Q: What does MACE-MPA-0 (machine-learned potential) give for LaAsO4 [I41/amd]?
A: The formation energy is -2.56 eV/atom.
When LaAsO4 (P21/c) is measured, the formation enthalpy is -1556.9 kJ/mol (298 K).

Task: estimate the PBE+D3(BJ) result for a two-dimensional (2D) nanosheet of ZrSeTe [P3m1] (1L).
Answer: formation energy -0.98 eV/atom